gas-phase dissociative electron attachment e⁻ + HfMeF → HfMe⁻ + F; B2GP-PLYP-D3(BJ)//ωB97X-D3(BJ) (remark: not checked against measurements; the spin-orbit correction may lower a closed shell slightly too much); thermodynamic threshold energy at 0 K 6.81 eV